## adsorbate-free Ru(0001) against non-crystalline Si$_{3}$N$_{4}$ with 4.3 NH$_{2}$ and 4.3 NH per square nanometre, initial uptake of bis(ethylcyclopentadienyl)ruthenium after the inhibitor trimethylamine (100 Pa; a layer with a one-molecule gap in each cell wherever it stays), precursor at 10 Pa
transition-state theory on rev-vdW-DF2//r²SCAN+rVV10 (no better than guessing on published processes) results
remark: this method missed its lab check on sticking probabilities; first steps on ideal surfaces, not a film's selectivity; one patch of a glass that a learned potential made; the slab has a lower form; this approach missed its lab check on selectivity; uptake on Ru(0001) may be too high; uptake on Si3N4 is rough
log10 of the uptake rate on Ru(0001) over that on Si3N4 (150 °C): 24.2
log10 of the uptake rate on Ru(0001) over that on Si3N4 (250 °C): 20.3
log10 of the uptake rate on Ru(0001) over that on Si3N4 (350 °C): 17.1